Task: estimate the r2SCAN+rVV10//rev-vdW-DF2 result for the dissociation of adsorbed CCHCHCO into adsorbed CCCHCO and H on Mo(110) (remark: the same calculation in rev-vdW-DF2 missed its lab check).
Answer: intrinsic activation energy of the surface step, from the adsorbed reactant 1.12 eV

Task: estimate the r2SCAN+rVV10//rev-vdW-DF2 result for the reaction Ru(tmm)(CO)3* → Ru(CH2C(CH)CH2)(CO)3* + H* on Ru(0001) precovered with 3.8 NH per nm² (1.59 nm² cell, tmm: trimethylenemethane) (remark: the same calculation in rev-vdW-DF2 missed its lab check on clean surfaces' barriers; an adsorbed state may be short-lived).
Answer: intrinsic activation energy of the surface step, from the adsorbed reactant 0.39 eV